According to r²SCAN+rVV10, an isolated CH4 molecule on a freestanding monolayer of hexagonal BN with a four-atom nanopore (one nitrogen atom and its three neighbors missing) whose 6 rim atoms are replaced by oxygen (TS geometry for crossing the membrane) has a distance between the center of mass and the sheet midplane of 0.07 Å, a lateral distance of the center of mass from the defect center of 0.13 Å, a net Bader charge on the molecule of 0.00 e, a closest H(molecule)···O(sheet) contact of 2.00 Å, a closest C(molecule)···O(sheet) contact of 2.64 Å and a longest C-H bond length in the molecule of 1.084 Å.
According to r²SCAN+rVV10, one molecule of H2 on freestanding holey graphene with one carbon hexagon removed and the 6 C atoms bordering the hole exchanged for N (dissociated and chemisorbed) (remark: one such state, which may not be the lowest) has a distance between the center of mass and the sheet midplane of 0.00 Å, a lateral distance of the center of mass from the defect center of 1.54 Å, a Bader charge of the molecule's atoms together of 1.02 e, a closest H(molecule)···N(sheet) contact of 1.01 Å, a H-H distance between the molecule's formerly bonded atoms of 2.085 Å and a maximum atomic displacement in the sheet of 0.08 Å.
At the r²SCAN+rVV10 level, an isolated N2 molecule on defect-free, free-standing hexagonal bilayer SiO2 (in the physisorbed state) shows a distance between the center of mass and the sheet midplane of 4.55 Å, an acute angle between the molecule's axis and the sheet's normal of 14 degrees, a net Bader charge on the molecule of 0.00 e, a closest N(molecule)···O(sheet) contact of 3.21 Å, a N-N bond length in the molecule of 1.099 Å and a maximum atomic displacement in the sheet of 0.04 Å.
According to r²SCAN+rVV10, one H2 molecule on free-standing pristine monolayer InSe (at the transition state for passing through) has a distance between the center of mass and the sheet midplane of 2.17 Å, an acute angle between the molecule's axis and the sheet's normal of 1 degrees, a net Bader charge on the molecule of -0.08 e, a closest H(molecule)···In(sheet) contact of 2.43 Å, a H-H bond length in the molecule of 0.740 Å and a pore widening, taken as the average in-plane shift of the nearest atoms away from the guest of 0.14 Å.
At the r²SCAN+rVV10 level, one H2 molecule on free-standing monolayer 1H-WS2 with two S vacancies, one in each face and as close as they can be (in its physisorption well) (remark: the molecule can also react with the sheet) shows a distance between the center of mass and the sheet midplane of 3.82 Å, a lateral distance of the center of mass from the defect center of 0.10 Å, an acute angle between the molecule's axis and the sheet's normal of 30 degrees, a net Bader charge on the molecule of -0.01 e, a closest H(molecule)···W(sheet) contact of 3.83 Å and a closest H(molecule)···S(sheet) contact of 3.55 Å.
According to r²SCAN+rVV10, one H2 molecule on free-standing monolayer 1H-MoS2 with one Mo vacancy (dissociated and chemisorbed) (remark: one such state, which may not be the lowest) has a distance between the center of mass and the sheet midplane of 0.00 Å, a lateral distance of the center of mass from the defect center of 0.62 Å, a Bader charge of the molecule's atoms together of 0.11 e, a closest H(molecule)···S(sheet) contact of 1.36 Å, a H-H distance between the molecule's formerly bonded atoms of 2.622 Å and a maximum atomic displacement in the sheet of 0.10 Å.